Simulation summary

At the PBEsol ΔSCF on r2SCAN geometries level, interstitial H in cubic Sc2O3 in Ia-3 (charge -1, atom: Sc with 6 O at 2.03 to 2.13 Å, 4.1 Å from the defect) (remark: such values missed their lab check, which had only other elements) shows a core-level Sc 2p binding-energy shift (relative to the same site in the perfect crystal) of -0.34 eV and a core-level Sc 2p binding-energy shift (relative to the mean over Sc's sites in the perfect crystal) of -0.27 eV. According to PBE0-D3(BJ)//ωB97X-D3(BJ), F⁻ formation from gas-phase TiF by electron attachment with loss of atomic Ti (remark: not checked against measurements; a ground state's spin is unsure) has a thermochemical threshold energy at 0 K of 2.83 eV. At the DFT-r2SCAN level, a Ga atom (bonded to 4 O at 1.84 to 1.90 Å) (the lower in coupling of 2 such) in amorphous In-Ga-Zn oxide (In:Ga:Zn = 4:2:3) (defect-free, quenched sample 1) (remark: such values missed their lab check; a learned potential made the glass) shows a quadrupole coupling C_Q of ⁷¹Ga of -14.0 MHz and a field-gradient asymmetry η of 0.65. According to PBEsol + Landauer transport, fcc copper(111) electrodes sandwiching roughly 10 Å of melt-quenched W2B (the lowest in energy of 3 small samples, listed from the bottom up, close-packed rows parallel, the two leads aligned) (remark: the same calculation in r2SCAN missed its lab check on sharp joins of pure metals; a learned potential made the glass; the film has reacted with the leads) has a specific resistance of 2.19 fΩ m², a mean electron reflection probability of 70.9 % and a Landauer conductance per area of 0.3242 ×10¹⁵ S/m². At the harmonic transition-state theory on optB88-vdW//rev-vdW-DF2 level, the decomposition of *CCHCHCHC to *CHCHCHC and *C on O-modified Ru(0001) (O adatom coverage 9.8 nm⁻²) (1.02 nm² cell) (remark: the same calculation in rev-vdW-DF2 missed its lab check on clean surfaces' barriers; the barrier may be too low, as DFT didn't follow the whole path) shows a log10 of the forward rate constant in s⁻¹ (200 °C) of -16.6, a log10 of the forward rate constant in s⁻¹ (300 °C) of -11.5, a log10 of the forward rate constant in s⁻¹ (400 °C) of -7.9 and a log10 of the backward rate constant in s⁻¹ (300 °C, per site at unit coverages) of 3.8. At the r2SCAN+rVV10//rev-vdW-DF2 level, CH3CC* → CH3C* + C* on Ir(111) (remark: not checked against measurements) shows a reaction energy (each species adsorbed separately) of -0.83 eV. According to harmonic transition-state theory on optB88-vdW//rev-vdW-DF2, Cl atom transfer from adsorbed SiCl3N(CH3)2 to the Si-terminated NiSi2(111) surface, leaving SiCl2N(CH3)2* (remark: the same calculation in rev-vdW-DF2 missed its lab check on barriers) has a log10 of the forward rate constant in s⁻¹ (200 °C) of 2.4, a log10 of the forward rate constant in s⁻¹ (300 °C) of 3.9, a log10 of the forward rate constant in s⁻¹ (400 °C) of 5.0, a log10 of the backward rate constant in s⁻¹ (300 °C, per site at unit coverages) of -3.6 and a log10 of the reaction probability per collision from the gas (300 °C) of -7.4. At the ωB97M-V//r2SCAN+rVV10 level, EtOH adsorbed on bare monoclinic HfO2(001) (coverage 0.95 per nm², reacted: split into C2H5O (on Hf) and H (on O), 1 O-H bond opened) (remark: the surface is metastable, as it has a lower form; other products may be lower) shows a reactive adsorption energy from the gas (negative if exothermic) of -2.81 eV. According to rev-vdW-DF2//r2SCAN+rVV10, Si(100)-(2×1), with one H on each dimer atom, after adsorbing 1.7 HF per nm² (1.18 nm² cell) (remark: a rebuilt layer, which a real surface needn't reach; r2SCAN+rVV10 missed its lab check on level shifts) has a shift of the vacuum level from the unmodified surface (against the potential deep in the slab) of 0.21 eV. At the optB88-vdW//r2SCAN+rVV10 level, bis(ethylcyclopentadienyl)ruthenium adsorbed on a full inhibitor layer of acetylacetone (enol) (bound by Hacac → C5H7O2* + ½ H2; 3.4 per nm²) on TiN(100) (clean surface) (1.78 nm² cell) (remark: not checked against measurements; its electronic state is in doubt) shows a molecular adsorption energy (negative if bound) of -0.78 eV. According to transition-state theory on PBE0-D3(BJ), the gas-phase reaction GeH3(vinyl) → GeH4 + C2H2 (remark: not checked against measurements) has a log10 of the high-pressure rate constant in s⁻¹ (200 °C) of -27.7, a log10 of the high-pressure rate constant in s⁻¹ (300 °C) of -20.4 and a log10 of the high-pressure rate constant in s⁻¹ (400 °C) of -15.2. At the r2SCAN + dilute-defect thermodynamics with r2SCAN vibrations level, Os_i in AlOs in Pm-3m (in an open site, not as a dumbbell, lowest such form found) (remark: not checked against measurements; uses lower magnetic states in which it wasn't relaxed) shows a log10 of the equilibrium concentration per lattice site at 400 °C (stoichiometric crystal) of -43.2, a log10 of the equilibrium concentration per lattice site at 400 °C (0.2 at.% excess Al) of -45.1 and a log10 of the equilibrium concentration per lattice site at 400 °C (0.2 at.% excess Os) of -41.3. At the ωB97M-V//r2SCAN+rVV10 level, the reaction O-H* + Ru(EtCp)2 → O-Ru(EtCp)* + EtCpH (Ru(EtCp)2 = bis(ethylcyclopentadienyl)ruthenium) at a full inhibitor layer of acetylacetone (enol) (bound by Hacac + OH* → C5H7O2* + H2O; 3.1 per nm²) on amorphous Ta2O5 with 4.7 OH per nm² (1.27 nm² cell) (remark: not checked against measurements; one patch of a glass that a learned potential made; the slab has a lower form) shows a reaction energy (from the separated reactants to the adsorbed products) of 1.08 eV and a reaction energy (from the separated reactants to the separated products) of 1.59 eV. According to HSE06 + Boltzmann transport with a constant relaxation time, B2 CuSc in Pm-3m (r2SCAN structure) (remark: the same calculation in r2SCAN missed its lab check on Hall coefficients for a constant mean free path) has an ordinary weak-field Hall coefficient at 295 K (negative if electron-like) of 0.330 ×10⁻¹⁰ m³/C. At the r2SCAN with a full core hole level, an O atom (neighbours Ga at 1.86 Å (which has 4 O), Zn at 1.96 Å (4 O), In at 2.31 Å (6 O), In at 2.35 Å (5 O)) in a-InGaZnO4 model prepared by cooling at 270 K/ps (defect-free, quenched sample 3, 1 eV broadening, energy scale calibrated to ZnO's measured peak) (remark: not checked against measurements; a learned potential made the glass) shows a peak cross-section of the O K-edge absorption (1st of 3 peaks) of 1.12 Mb, a peak cross-section of the O K-edge absorption (2nd of 3 peaks) of 0.44 Mb and a peak cross-section of the O K-edge absorption (3rd of 3 peaks) of 0.35 Mb. At the DFT-r2SCAN level, W on Ti's site in amorphous Ti38B25N37 (mean over sites) (remark: not checked against measurements; a learned potential made the glass; the electronic state varies in some hops; sites were chosen for an easy hop of the host's atom) shows a barrier to hop into a neighbouring Ti vacancy of 1.98 eV and an activation energy of the vacancy hop relative to Ti's own (barrier difference less binding) of 0.92 eV. According to RPBE//r2SCAN+rVV10, the initially bare (110) surface of rutile TiO2 after exchanging 0.9 oxygen atoms per square nanometer for 2 bromine atoms apiece (1.15 nm² cell) (remark: a rebuilt layer, which a real surface needn't reach; sensitive to the slab's thickness) has a shift of the vacuum level from the unmodified surface (against the potential deep in the slab) of 0.40 eV. According to DFT-r2SCAN, C substituting for Si at the (101) twin boundary in MnP-type NiSi (most stable site, one solute atom per 1.01 nm²) has a shortest C-Ni distance from the solute of 1.99 Å, a shortest C-Si distance from the solute of 2.02 Å, a Bader charge of the C solute of -1.52 e and a Voronoi volume of the C solute of 9.0 Å³. According to ωB97X-D3(BJ), gaseous Mg(allyl)2⁻ (doublet, rearranged, anion of: bis(allyl)magnesium) has a shortest Mg-C distance of 2.192 Å. At the BEEF-vdW on rev-vdW-DF2 geometries level, an ordered monolayer of the carboxylic acid C3H6O2 (R-COOH → RCOO* + H*, R = ethyl, H* on a surface anion) on clean (001) surface of monoclinic WO3 (remark: not checked against measurements; a small difference, which magnifies errors; at one density or more, protons moved, so the layer isn't quite the equation's product) shows a reaction energy per added molecule (on going from 1.84 to 3.69 per nm², negative if favourable) of -0.9 eV. At the LAK on r2SCAN geometries level, an O atom (bonded to 2 In and 2 Ga at 1.87 to 2.33 Å) in a-In-Ga-O (cation ratio In:Ga = 1:1) (defect-free, quenched sample 4) (remark: such values missed their lab check; a learned potential made the glass) shows a quadrupole coupling C_Q of ¹⁷O of -2.21 MHz. According to CCSD(T)//ωB97X-D3(BJ), the gas-phase dissociative electron attachment e⁻ + SbHCl → SbH⁻ + Cl (remark: not checked against measurements) has a thermochemical threshold energy at 0 K of 1.83 eV. At the DFT (LDA) level, a 3-layer-thick H-MoTe2 film stacked AbA-BaB-AbA (sites lettered from the bottom, anions in capitals) (remark: not checked against measurements) shows a mean electrostatic potential at layer 2's atoms minus layer 1's (from the bottom) of 13.4 mV and a mean electrostatic potential at layer 3's atoms minus layer 2's (from the bottom) of -13.4 mV. At the ωB97M-V//r2SCAN+rVV10 level, the reaction GaCl2* + F* → Ga vacancy + GaFCl2(g) at a top Ga atom (originally bonded to 3 F and 2 O) on fluorinated β-Ga2O3(010) with 11.6×10¹⁴ F/cm² (1.37 nm² cell) (remark: not checked against measurements; a state may be metastable; the surface is metastable, as it has a lower form) shows a desorption energy of the etch product of 4.49 eV. At the rev-vdW-DF2//r2SCAN+rVV10 level, the reaction [C2H5O]* + Ru(EtCp)2 → EtCp* + [C2H5O]Ru(EtCp) (Ru(EtCp)2 = bis(ethylcyclopentadienyl)ruthenium) at a full inhibitor layer of ethanol (bound by EtOH → C2H5O* + ½ H2; 5.4 per nm²) on Co(0001) (clean surface) (1.47 nm² cell) (remark: not checked against measurements) shows a reaction energy (from the separated reactants to the adsorbed products) of 2.13 eV and a reaction energy (from the separated reactants to the separated products) of 2.62 eV. At the PBEsol ΔSCF on HSE06 geometries level, an O atom (bonded to 2 Si at 1.61 Å with an angle of 144°; 5.7 Å into the amorphous SiO2 from the interface) in a stack of SiO2 on Si0.75Ge0.25(001) strained to Si (remark: atoms' shifts narrowly missed their lab check; one small model of the interface; the alloy is an ordered stand-in) shows a core-level O 1s binding-energy shift (relative to the mean line inside the amorphous SiO2) of 0.00 eV, an initial-state part of the O 1s shift (relative to the mean line inside the amorphous SiO2) of -0.06 eV and a final-state (screening) part of the O 1s shift (relative to the mean line inside the amorphous SiO2) of 0.06 eV. According to DFT-r2SCAN, Y,Ge-codoped polar orthorhombic (Pca2_1) Hf0.5Zr0.5O2 with Y on 12.5% and Ge on 6.25% of the cation sites and compensating vacancies on 3.12% of the O sites (stress-free, one quasi-random Hf13Zr13Y4Ge2O62 cell) has a mean static permittivity (at fixed strain) of 25.0, a static permittivity along the long axis a (at fixed strain) of 20.5, a static permittivity along b (at fixed strain) of 25.2 and a static permittivity along the polar axis c (at fixed strain) of 29.3. At the B2GP-PLYP-D3(BJ)//ωB97X-D3(BJ) level, the gas-phase ion-pair formation e⁻ + TiCl(NMe2)2 → Ti(NMe2)2⁺ + Cl⁻ + e⁻ (remark: not checked against measurements) shows a thermochemical threshold energy at 0 K of 7.32 eV. According to PBE0-D3(BJ), the gas-phase reaction SeH(OSiMe3) → SeH + OSiMe3 (remark: not checked against measurements) has a bond dissociation enthalpy at 298 K of 254.3 kJ/mol and a reaction entropy at 298 K and 1 bar of 147 J/(mol K). At the DFT-PBEsol level, Ru5Ta3B2 in P4/mbm (r2SCAN structure) shows a mean Fermi velocity of 5.44 ×10⁵ m/s. At the LAK on r2SCAN geometries level, an In atom (bonded to 6 O; 3.55 Å from the defect) at an O vacancy (charge +2; the missing O was bonded to 1 In and 2 Ga; nearest metals Ga at 2.1 Å, In at 2.3 Å, Ga at 2.8 Å, In at 3.4 Å and Ga at 3.4 Å) in amorphous In-Ga oxide (In:Ga = 3:1) (remark: such values missed their lab check, which had only other elements; a learned potential made the glass; includes a lasting rearrangement of the glass) shows a quadrupole coupling C_Q of ¹¹⁵In of 193 MHz. At the transition-state theory on optB88-vdW//r2SCAN+rVV10 level, the reaction Ru(tmm)(CO)3 → Ru(tmm)(CO)2* + CO* (Ru(tmm)(CO)3 = tricarbonyl(trimethylenemethane)ruthenium) at a full inhibitor layer of hexafluoroacetylacetone (enol) (bound by Hhfac → C5HO2F6* + ½ H2; 2.7 per nm²) on Cu(111) (clean surface) (1.48 nm² cell, gas at 10 Pa) (remark: not checked against measurements; a higher saddle may lie on the way; a product has no bond to the surface, and might desorb; from a constrained structure, not a true saddle; the inhibitors move aside, over an unknown barrier; the product can fall back, so it assumes a further step that takes 1 s; with estimated vibrations) shows a log10 of the net rate per site in s⁻¹, ignoring competing reactions (150 °C) of -22.5, a log10 of the net rate per site in s⁻¹, ignoring competing reactions (250 °C) of -20.7 and a log10 of the net rate per site in s⁻¹, ignoring competing reactions (350 °C) of -19.5.